formula	space group	case	experimental value	method	remark	result
TiNi2In2	P-3m1, No. 164	-	-	r²SCAN	-	root-mean-square Fermi velocity 3.35 10⁵ m/s; plasma frequency along a 1.78 eV; plasma frequency along b 1.78 eV; plasma frequency along c 3.15 eV
AgGe2P3	Imm2, No. 44	(101) facet	-	r²SCAN+rVV10	-	surface energy 0.65 J/m2
Cs3KBa3Zn4Sn4Te17	R3m, No. 160	-	-	r²SCAN+rVV10	-	formation energy -0.81 eV/atom
HfCoAs	F-43m, No. 216	gap: G0W0, wavelength: 365, period: 100, width: 30, height: 150	-	r²SCAN with the gap of G₀W₀@r²SCAN, with independent particles	-	film's refractive index n at 365 nm 4.33; film's extinction coefficient k at 365 nm 2.22
RbAlGe2O6	I41/a	temperature: 300	-	Boltzmann equation in PET-MAD, on a structure that the potential relaxed and DFT didn't	-	mean lattice thermal conductivity at 300 K by the Boltzmann equation in a learned potential 0.95 W/(m K); lattice thermal conductivity in its best direction at 300 K by the Boltzmann equation in a learned potential 1.01 W/(m K); lattice thermal conductivity in its worst direction at 300 K by the Boltzmann equation in a learned potential 0.92 W/(m K); ratio of the best direction's lattice thermal conductivity to the worst's at 300 K by the Boltzmann equation in a learned potential 1.10; mean lattice thermal conductivity with one isotope of each element at 300 K by the Boltzmann equation in a learned potential 0.95 W/(m K); mean width of the phonons, as a share of their frequency, at 300 K by the Boltzmann equation in a learned potential 4.91 %
Ru2WO6	Pna2_1, No. 33	-	-	r²SCAN+U	-	magnetic moment 0.00 μB/atom
Co2Si3Te3	R-3, No. 148	-	-	HSE06	-	calculated least direct gap 1.39 eV
BaZnGeO4	P6_3, No. 173	-	-	r²SCAN	-	electronic permittivity 3.25
Na4ScAs	P4/nmm, No. 129	(111) facet	-	r²SCAN	-	work function 2.90 eV
SbSiTe3	R-3	-	-	r²SCAN+D3	-	exfoliation energy 17.7 meV/Å²
Al3Si9O3N13	P6_3/m, No. 176	-	-	r²SCAN	-	electronic permittivity by r2SCAN 3.74
beta-KSiH3	-	-	-	r²SCAN	-	magnetic moment 0.00 μB/atom
Ca7Si2Bi2	R-3m, No. 166	temperature: 300	-	r²SCAN	-	lattice thermal conductivity along c at 300 K by the Boltzmann equation in r2SCAN 1.28 W/(m K)
Li5Ag3Mg4Ge4Te16	P-4, No. 81	-	-	r²SCAN	-	volume 31.8 Å³/atom
Ni2Be3Si	P3m1, No. 156	-	-	r²SCAN	-	bulk modulus 182 GPa
CuAl2-type Mn2B	-	-	formation enthalpy = -91.6 kJ/mol, or -0.316 eV/atom (tetragonal, 298 K)	r²SCAN	-	formation energy -0.27 eV/atom
diopside (CaMgSi2O6)	C2/c	-	-	DD-RSH-CAM	-	calculated excess of the least direct gap over the band gap by DD-RSH-CAM 0.00 eV
CuHgZn	Imma	-	-	r²SCAN+rVV10	-	volume 15.2 Å³/atom
Rb3CuO2F2	Immm	-	-	HSEsol	-	calculated least direct gap 3.41 eV; calculated band gap with spin-orbit coupling 3.15 eV; density 4.17 g/cm³; energy above competing phases 40 meV/atom
Y3AlB	Pm-3m, No. 221	(310) facet	-	r²SCAN	-	surface energy 1.18 J/m2
InGa3S4	P3m1	-	-	r²SCAN+rVV10	-	bulk modulus 35 GPa
CrFeB8	P2_12_12, No. 18	-	-	r²SCAN	-	largest atomic moment 0.83 μB; magnetisation 0.00 T; size of the spin polarisation at Fermi level 0.00 %; lead of parallel spins over the best other order -15 meV per magnetic atom
Mg5ZnSb4	P3m1, No. 156	temperature: 300, bands: hse06, carriers: electrons, doping: 19	-	perturbation theory (r²SCAN)	-	electronic permittivity, as AMSET was given it 13.0
NaAlSi6O(CN2)4N6	P21	-	-	PBE0	-	formation energy -0.83 eV/atom
LiAlTi2O6	R3, No. 146	-	-	r²SCAN	-	volume 9.5 Å³/atom
Ba2CuMoO6	Cmc2_1, No. 36	-	-	r²SCAN+U	-	shear modulus 52 GPa; Young's modulus 134 GPa
WReB	Ima2, No. 46	(121) facet	-	r²SCAN	-	surface energy 3.02 J/m2
Ca3Cu2O5	Immm, No. 71	-	-	r²SCAN+U	without scattering by spins	lattice thermal conductivity along a at 300 K by the Boltzmann equation in r2SCAN+U 7.46 W/(m K); lattice thermal conductivity along b at 300 K by the Boltzmann equation in r2SCAN+U 8.65 W/(m K); lattice thermal conductivity along c at 300 K by the Boltzmann equation in r2SCAN+U 6.01 W/(m K); lattice thermal conductivity in its best direction at 300 K by the Boltzmann equation in r2SCAN+U 8.65 W/(m K); mean lattice thermal conductivity with one isotope of each element at 300 K by the Boltzmann equation in r2SCAN+U 7.45 W/(m K)
In3Te2S	Imm2, No. 44	-	-	r²SCAN	-	bulk modulus 36 GPa
MgTe	P6_422, No. 181	-	-	r²SCAN+rVV10	-	magnetic moment 0.00 μB/atom
Bi2W2O9	Pbcn	(100) surface	-	r²SCAN	-	surface energy 0.91 J/m2
CaAl2O4	P2_1/m, No. 11	-	-	G₀W₀@r²SCAN	-	calculated least direct gap by G0W0 with spin-orbit coupling 7.84 eV; calculated excess of the least direct gap over the band gap by G0W0 with spin-orbit coupling 0.09 eV